With harmonic transition-state theory on RPBE//rev-vdW-DF2, we obtain for the reaction Ti(Cp)* + H* → Ti* + CpH* on Si-terminated C54-TiSi2(111) (remark: only an estimate, as no saddle converged) a base-10 logarithm of the per-site forward rate constant in s⁻¹ at 200 °C and unit coverages of -11.4, a base-10 logarithm of the per-site forward rate constant in s⁻¹ at 300 °C and unit coverages of -7.2, a base-10 logarithm of the per-site forward rate constant in s⁻¹ at 400 °C and unit coverages of -4.3 and a base-10 logarithm of the per-site reverse rate constant in s⁻¹ at 300 °C and unit coverages of 13.1.

Calculations on detachment of CH2CHCHCH from surface-bound Ru(CH2CHCHCH), with both CH2CHCHCH and Ru staying adsorbed, on Ru(10-11) with harmonic transition-state theory on rev-vdW-DF2 (remark: this method missed its lab check on barriers; the barrier may be too low, as DFT didn't follow the whole path) yield a log10 of the forward rate constant in s⁻¹ at 200 °C of 5.4, a log10 of the forward rate constant in s⁻¹ at 300 °C of 6.7, a log10 of the forward rate constant in s⁻¹ at 400 °C of 7.6 and a base-10 logarithm of the per-site reverse rate constant in s⁻¹ at 300 °C and unit coverages of 5.2.

Calculations on the reaction Si(CH3)2(N(C(CH3)(NCH3))(CH3))* → Si(CH3)(N(C(CH3)(NCH3))(CH3))* + CH3* on Ni(111) with harmonic transition-state theory on r2SCAN+rVV10//rev-vdW-DF2 (remark: the same calculation in rev-vdW-DF2 missed its lab check on barriers) yield a log10 of the forward rate constant in s⁻¹ at 200 °C of 5.8, a log10 of the forward rate constant in s⁻¹ at 300 °C of 7.0, a log10 of the forward rate constant in s⁻¹ at 400 °C of 7.9 and a base-10 logarithm of the per-site reverse rate constant in s⁻¹ at 300 °C and unit coverages of 5.7.

Calculations on PF2O(ads) → PFO(ads) + F(ads) on the Mo(110) surface with harmonic transition-state theory on rev-vdW-DF2 (remark: this method missed its lab check on barriers) yield a log10 of the forward rate constant in s⁻¹ at 200 °C of 8.6, a log10 of the forward rate constant in s⁻¹ at 300 °C of 9.4, a log10 of the forward rate constant in s⁻¹ at 400 °C of 10.0 and a base-10 logarithm of the per-site reverse rate constant in s⁻¹ at 300 °C and unit coverages of 3.3.

With harmonic transition-state theory on r2SCAN+rVV10//rev-vdW-DF2, we obtain for the reaction Cu(hfac)2* → Cu(CF3C(O)CC(CF3)O)(hfac)* + H* on Al-terminated θ-CuAl2(001) precovered with 0.5 hfac per nm² (1.83 nm² cell, hfac: hexafluoroacetylacetonate) (remark: the same calculation in rev-vdW-DF2 missed its lab check on clean surfaces' barriers; an adsorbed state may be short-lived; it may split as it lands; the surface itself rearranges; may be too fast, as any rise to the separated fragments isn't counted) a log10 of the forward rate constant in s⁻¹ at 200 °C of -14.5, a log10 of the forward rate constant in s⁻¹ at 300 °C of -9.6 and a log10 of the forward rate constant in s⁻¹ at 400 °C of -6.1.

Calculations on the reaction Ni(EtCp)2* → Ni(EtCp)* + (EtCp)* on Al/Ni-terminated NiAl(110) with harmonic transition-state theory on r2SCAN+rVV10//rev-vdW-DF2 (remark: the same calculation in rev-vdW-DF2 missed its lab check on barriers; the saddle is mainly another motion than the bond's breaking) yield a log10 of the forward rate constant in s⁻¹ at 200 °C of 4.4, a log10 of the forward rate constant in s⁻¹ at 300 °C of 5.8, a log10 of the forward rate constant in s⁻¹ at 400 °C of 6.9, a base-10 logarithm of the per-site reverse rate constant in s⁻¹ at 300 °C and unit coverages of -8.5 and a log10 γ at 300 °C, γ = reaction probability per gas-surface collision of -4.5.

With harmonic transition-state theory on RPBE//rev-vdW-DF2, we obtain for SiH3SiH2SiH2(ads) → SiH3SiH2(ads) + SiH2(ads) on Si-terminated t-MoSi2(112) a log10 of the forward rate constant in s⁻¹ at 200 °C of 5.1, a log10 of the forward rate constant in s⁻¹ at 300 °C of 6.5, a log10 of the forward rate constant in s⁻¹ at 400 °C of 7.4 and a base-10 logarithm of the per-site reverse rate constant in s⁻¹ at 300 °C and unit coverages of 2.8.

With harmonic transition-state theory on optB88-vdW//rev-vdW-DF2, we obtain for cleavage of hydrogen from surface-bound CH3CH2C, with CH3CHC and H both staying adsorbed, on Al3Ti(110) terminated by aluminum (remark: the same calculation in rev-vdW-DF2 missed its lab check on barriers) a log10 of the forward rate constant in s⁻¹ at 200 °C of 7.4, a log10 of the forward rate constant in s⁻¹ at 300 °C of 8.3, a log10 of the forward rate constant in s⁻¹ at 400 °C of 8.9 and a base-10 logarithm of the per-site reverse rate constant in s⁻¹ at 300 °C and unit coverages of 10.0.

With harmonic transition-state theory on rev-vdW-DF2, we obtain for NH2NH(ads) → NH2N(ads) + H(ads) on the Cu(111) surface (remark: this method missed its lab check on barriers) a log10 of the forward rate constant in s⁻¹ at 200 °C of 0.6, a log10 of the forward rate constant in s⁻¹ at 300 °C of 3.0, a log10 of the forward rate constant in s⁻¹ at 400 °C of 4.7 and a base-10 logarithm of the per-site reverse rate constant in s⁻¹ at 300 °C and unit coverages of 5.8.

Calculations on the cyclo[CH(SiCl3)CHCHCHCH](a) → cyclo[CH(SiCl2)CHCHCHCH](a) + Cl(a) step on a Mo3Si(110) slab with Si termination with harmonic transition-state theory on optB88-vdW//rev-vdW-DF2 (remark: the same calculation in rev-vdW-DF2 missed its lab check on barriers; DFT didn't follow the whole path) yield a log10 of the forward rate constant in s⁻¹ at 200 °C of 5.9, a log10 of the forward rate constant in s⁻¹ at 300 °C of 7.2, a log10 of the forward rate constant in s⁻¹ at 400 °C of 8.2, a base-10 logarithm of the per-site reverse rate constant in s⁻¹ at 300 °C and unit coverages of -4.4 and a log10 γ at 300 °C, γ = reaction probability per gas-surface collision of -3.7.

Calculations on the reaction Ni(iPr-amd)2* → Ni(CH3CH(CH3)NC(CH3)NC(CH3)CH3)(iPr-amd)* + H* on Ni-terminated δ-Ni2Si(100) (axes b < a < c) (iPr-amd: N,N'-diisopropylacetamidinate) with harmonic transition-state theory on r2SCAN+rVV10//rev-vdW-DF2 (remark: the same calculation in rev-vdW-DF2 missed its lab check on barriers; the barrier may be too low, as DFT didn't follow the whole path) yield a log10 of the forward rate constant in s⁻¹ at 200 °C of 4.2, a log10 of the forward rate constant in s⁻¹ at 300 °C of 5.7, a log10 of the forward rate constant in s⁻¹ at 400 °C of 6.7, a base-10 logarithm of the per-site reverse rate constant in s⁻¹ at 300 °C and unit coverages of -1.7 and a log10 γ at 300 °C, γ = reaction probability per gas-surface collision of 0.0.

Calculations on cleavage of iodine from surface-bound AlH(CH3)2I, with AlH(CH3)2 and I both staying adsorbed, on Al3Ta(110) terminated by aluminum with harmonic transition-state theory on optB88-vdW//rev-vdW-DF2 (remark: the same calculation in rev-vdW-DF2 missed its lab check on barriers; the barrier may be too low, as DFT didn't follow the whole path) yield a log10 of the forward rate constant in s⁻¹ at 200 °C of 5.7, a log10 of the forward rate constant in s⁻¹ at 300 °C of 6.7, a log10 of the forward rate constant in s⁻¹ at 400 °C of 7.5 and a base-10 logarithm of the per-site reverse rate constant in s⁻¹ at 300 °C and unit coverages of 5.6.

With harmonic transition-state theory on r2SCAN+rVV10//rev-vdW-DF2, we obtain for SiClCH3* → SiCH3* + Cl* on Co/Si-terminated CoSi(100) (remark: the same calculation in rev-vdW-DF2 missed its lab check on barriers; the slab's lower magnetic state isn't used) a log10 of the forward rate constant in s⁻¹ at 200 °C of 10.8, a log10 of the forward rate constant in s⁻¹ at 300 °C of 11.1, a log10 of the forward rate constant in s⁻¹ at 400 °C of 11.4 and a base-10 logarithm of the per-site reverse rate constant in s⁻¹ at 300 °C and unit coverages of 11.5.

Calculations on the decomposition of adsorbed cyclo[CH(SiI)CHCHCHCH] to adsorbed cyclo[CH(Si)CHCHCHCH] and adsorbed I on Si-terminated PtSi(011) (cell axes b < a < c) with harmonic transition-state theory on r2SCAN+rVV10//rev-vdW-DF2 (remark: the same calculation in rev-vdW-DF2 missed its lab check on barriers; the saddle has no imaginary mode on a rigid slab) yield a log10 of the forward rate constant in s⁻¹ at 200 °C of 7.4, a log10 of the forward rate constant in s⁻¹ at 300 °C of 8.3, a log10 of the forward rate constant in s⁻¹ at 400 °C of 9.0 and a base-10 logarithm of the per-site reverse rate constant in s⁻¹ at 300 °C and unit coverages of 6.0.

Calculations on the reaction Mo(N(CH3)2)4* → Mo(N(CH3)2)3* + N(CH3)2* on Mo/N-terminated β-Mo2N(001) with harmonic transition-state theory on r2SCAN+rVV10//rev-vdW-DF2 (remark: the same calculation in rev-vdW-DF2 missed its lab check on barriers; may include the slab's own magnetism) yield a log10 of the forward rate constant in s⁻¹ at 200 °C of 12.0, a log10 of the forward rate constant in s⁻¹ at 300 °C of 12.2 and a log10 of the forward rate constant in s⁻¹ at 400 °C of 12.3.

With harmonic transition-state theory on rev-vdW-DF2, we obtain for CCCCC* dissociation into CCC* and C2* on the Ni/Si-terminated NiSi(111) surface (remark: this method missed its lab check on barriers; the surface itself rearranges) a log10 of the forward rate constant in s⁻¹ at 200 °C of 1.3, a log10 of the forward rate constant in s⁻¹ at 300 °C of 3.5 and a log10 of the forward rate constant in s⁻¹ at 400 °C of 5.0.